| Compound | Space group | Theory | Formation energy [eV atom⁻¹] |
|---|---|---|---|
| RuPSe | P21/c | PBEsol | -0.5 |
| triclinic MgCd2Hg2O5 | P1, no. 1 | LDA | -1.1 |
| monoclinic AlNb2MoW2 | C2/m, no. 12 | HSE06 | 0.0 |
| CdHfN2 | I41/amd | LDA | -1.0 |
| ZrSeTe | C2/m | r2SCAN+rVV10 | -1.3 |
| tetragonal Cs2PbCl3I | I4mm, no. 107 | PET-MAD-S 1.6 (machine-learned potential) | -1.8 |
| HfTi3Ge2C6 | P3m1 | PET-MAD-S 1.6+D3(BJ) (machine-learned potential) | -0.1 |
| K2NaAu3C6 | C2/m | PBEsol | 0.3 |
| monoclinic LaLu2Y3Bi6 | C2/m, no. 12 | r2SCAN | -1.1 |
| rhombohedral Mg2AuCu3 | R-3m, no. 166 | LAK | -0.2 |
| orthorhombic YAlB | Cmcm, no. 63 | r2SCAN+D3(BJ) | -0.3 |
| orthorhombic TaAlSi | Fdd2, no. 43 | HSE06 | -0.4 |